First-principles data

formula  method  remark  VBO (film relative to the substrate) [eV]  CBO (film relative to the substrate) [eV]
Fm-3m BaS(100) on Fd-3m Ge(100)  r²SCAN+rVV10 with HSE06 band edges  -  -1.79  0.605
F-43m ThNiSn(110) on P42/mnm TiO2(110)  r²SCAN+rVV10 with HSE06 band edges  -  2.92  -0.219
Pnma SnSe(100) on R-3m RbLuS2(10-14)  r²SCAN+rVV10 with HSE06 band edges  -  0.937  -1.31
YScO₃ (001)/KH (110) heterointerface  r²SCAN+rVV10 with HSE06 band edges  -  -0.454  1.34
Fm-3m Mg2Sn(110) on P-4m2 Ga2AsP(100) [zincblende (110)]  r²SCAN+rVV10 with HSE06 band edges  -  0.614  -1.10
P63/mmc WS2(0001) on P21/c Ba3P14(011)  r²SCAN+rVV10 with HSE06 band edges  -  -0.150  -1.08
RbHoO₂ (0001)/Cu₂O (111) heterointerface  r²SCAN+rVV10 with HSE06 band edges  4f levels left out  0.738  3.85
HgCdTe₂ (001) [zincblende (100)]/Mg₂Si (110) heterointerface  r²SCAN+rVV10 with HSE06 band edges  -  -0.734  -0.839
Fdd2 Sr3As4(110) on C2/m Ga2O3(100), fit 2  r²SCAN+rVV10 with HSE06 band edges  -  3.25  0.212
V₂O₅ (001)/InSe (0001) (P6₃/mmc) heterointerface  r²SCAN+rVV10 with HSE06 band edges  -  -2.46  -0.749
ZnSnAs₂ (110)/Li₂Se (110) heterointerface  r²SCAN+rVV10 with HSE06 band edges  -  1.65  -1.39
P-421m BaS3(100) on Pnma MoO3(100)  r²SCAN+rVV10 with HSE06 band edges  -  2.38  1.63
Cmm2 V2MoO8(010) on F-43m ZnS(110)  r²SCAN+rVV10 with HSE06 band edges  -  -1.13  -2.58
Pa-3 MgTe2(100) on P-421m BaS3(001)  r²SCAN+rVV10 with HSE06 band edges  -  1.07  0.358
NaYS₂ (0001)/Ba₂ZnAs₂ (010) heterointerface  r²SCAN+rVV10 with HSE06 band edges  -  -2.05  0.0128
cubic PbTiO₃ (100)/PbZrO₃ (100) heterointerface  r²SCAN+rVV10 with HSE06 band edges  -  -0.263  -1.09